DFT results

GaAl6Sb4As3 (R3m); BEEF-vdW (remark: doubtful: it includes the strain energy of another functional's geometry); heat of formation: -0.25 eV/atom
HfGeN2O (I4mm); PBEsol; heat of formation: -1.24 eV/atom
CdSnAs2 (Amm2); PBEsol; heat of formation: -0.03 eV/atom [experiment: CdSnAs2 (I-42d): formation enthalpy = -60.7 kJ/mol]
Ir2 P2 Y1 (P4/nmm); r2SCAN; heat of formation: -1.11 eV/atom
Al1 As3 Ga3 N1 (R3m); r2SCAN; heat of formation: -0.29 eV/atom
Pb3 S4 Se2 Sn3 (P3m1); MACE-MPA-0 (machine-learned potential); heat of formation: -0.48 eV/atom
Al3 As7 Ga3 In1 (R3m); r2SCAN; heat of formation: -0.51 eV/atom
Ga1 Li1 Pd1 Pt1 (P4mm); optB86b-vdW; heat of formation: -0.61 eV/atom
Al3 Pd2 Y1 (P6/mmm); HSE06; heat of formation: -1.00 eV/atom
Mg6 O2 Os1 S6 (I4/mmm); r2SCAN; heat of formation: -1.47 eV/atom
HfTiPt2Cu2In2 (I-4); PBEsol; heat of formation: -0.44 eV/atom
Bi2 Eu1 Mg1 (I4/mmm); HSE06; heat of formation: -0.71 eV/atom
Pt8 Ta1 Zr1 (Cmmm); HSE06; heat of formation: -0.43 eV/atom
Hg1 S1 Se3 Zn3 (Cm); MS1 (remark: doubtful: it includes the strain energy of another functional's geometry); heat of formation: -0.56 eV/atom
calcium tungstate (R$\bar{3}$m); PBEsol; heat of formation: -2.49 eV/atom [experiment: CaWO4 (I41/a): formation enthalpy = -387 kcal/mol (298 K)]
Cu2 Nb1 (P6/mmm); PBEsol; heat of formation: -0.03 eV/atom